Within r²SCAN, BaLaCuO2(BO3) (P4bm) is found to have a c<sub>v</sub> at 298 K of 0.397 J/(g K).

Ba<sub>2</sub>Sr<sub>2</sub>P<sub>2</sub>O (I4/mmm) was studied in r²SCAN+rVV10, where its c<sub>v</sub> at 298 K equals 0.312 J/(g K).

CsLaCdTe<sub>3</sub> (Cmcm) was studied in r²SCAN+rVV10, where its c<sub>v</sub> at 298 K equals 0.192 J/(g K).

Rb<sub>2</sub>Mn<sub>3</sub>Se<sub>4</sub> (Ibam) was studied in r²SCAN+rVV10, where its c<sub>v</sub> at 298 K equals 0.330 J/(g K).

Ga<sub>3</sub>AlN<sub>4</sub> (P-43m) was studied in r²SCAN, where its c<sub>v</sub> at 298 K equals 0.460 J/(g K).

Cu<sub>2</sub>HgSiTe<sub>3</sub>S (Cm) was studied in r²SCAN+rVV10, where its c<sub>v</sub> at 298 K equals 0.243 J/(g K).

Sc<sub>2</sub>CF<sub>2</sub> (P-3m1) was studied in r²SCAN+rVV10, where its c<sub>v</sub> at 298 K equals 0.713 J/(g K).

Nd<sub>3</sub>Sb<sub>5</sub>O<sub>12</sub> (I-43m) was studied in r²SCAN, where its c<sub>v</sub> at 298 K equals 0.330 J/(g K).